DFT results

formula & symmetry & case & method & ΔE$_{f}$ [eV per atom] \\
\hline
Sr-Rh-Sn compound Sr$_{3}$Rh$_{2}$Sn$_{2}$ & Pbcm & - & r2SCAN & -0.68 \\
MoRhP (molybdenum rhodium phosphide) & Pnma & - & r2SCAN+rVV10 & -0.66 \\
CaAlB$_{4}$ (calcium aluminum boride) & Cmmm & - & r2SCAN & -0.35 \\
Zr2As3Se & P4mm & - & r2SCAN+rVV10 & -1.12 \\
Au-Pb compound AuPb$_{4}$ & Ccce & - & r2SCAN & -0.05 \\
AcSnO (actinium tin oxide) & P4/nmm & - & rev-vdW-DF2 & -2.24 \\
Ta$_{3}$C$_{2}$ (tantalum carbide) & Immm & - & r2SCAN & -0.66 \\
Sb$_{2}$Se$_{2}$S & R$\bar{3}$m & - & r2SCAN+D4 & -0.27 \\
Zr5Ge2As2 & Cmce & - & r2SCAN & -1.10 \\
La$_{15}$Ni$_{8}$O$_{32}$ (lanthanum nickel oxide) & Cm & - & r2SCAN & -2.89 \\
Ru3Al2Si4 & Cmcm & - & r2SCAN & -0.59 \\
Mg$_{7}$FeV$_{8}$O$_{16}$ (magnesium iron vanadium oxide) & P$\bar{1}$ & - & HSE06 & -2.57 \\
Ti$_{2}$NCl$_{2}$ & P$\bar{3}$m1 & - & r2SCAN & -1.89 \\
Nb-Cu compound Nb$_{5}$Cu & Cmmm & - & r2SCAN & 0.03 \\
Zn$_{7}$In$_{16}$VO$_{32}$ (zinc indium vanadium oxide) & P$\bar{4}$3m & - & r2SCANh & -1.79 \\
Ta-Mo-Co compound Ta$_{3}$MoCo$_{2}$ & Fmm2 & - & r2SCAN & -0.12 \\
Ca-Cu-Ga compound CaCu$_{4}$Ga$_{2}$ & P4$_{2}$/mnm & - & r2SCAN & -0.21 \\
Ti$_{24}$Mo$_{8}$C$_{24}$N & Pm & spin polarization neglected & r2SCAN & -0.80 \\
Mg-Pd-Zn compound MgPdZn & Cmcm & - & r2SCAN & -0.51 \\
Ge$_{3}$TeS$_{2}$ & P3m1 & - & rev-vdW-DF2 & -0.20 \\
La$_{3}$ScO (lanthanum scandium oxide) & Pm$\bar{3}$m & - & r2SCAN+rVV10 & -1.25 \\
YGe3 & Pmma & - & r2SCAN & -0.27 \\
Fe7Ni3 & P4/mmm & - & r2SCAN & -0.04 \\
LaGaTeO6 & P-31c & - & r2SCAN+rVV10 & -2.30 \\
LiCu$_{7}$P$_{16}$ (lithium copper phosphide) & P1 & spin polarization neglected & r2SCAN & -0.20 \\
Sr$_{2}$NiUO$_{6}$ (strontium nickel uranium oxide) & P2$_{1}$/c & - & r2SCAN+U & -3.02 \\
Ca2Au2Pb & P4/mbm & - & r2SCAN & -0.77 \\
Sr$_{16}$MnCr$_{7}$Sb$_{8}$O$_{48}$ & I4/m & - & r2SCAN+U & -2.60 \\
Mn-Fe compound Mn$_{5}$Fe & Cmmm & - & r2SCAN & 0.04 \\
Sc-Mn-Ga compound ScMn$_{2}$Ga$_{5}$ & I4/mmm & - & r2SCAN+rVV10 & -0.39 \\
AgCuHgSnTe$_{4}$ & I$\bar{4}$ & - & r2SCANh & -0.23 \\
RbEr(SeO$_{3}$)Cl$_{2}$ & P2$_{1}$/c & - & r2SCAN & -2.25 \\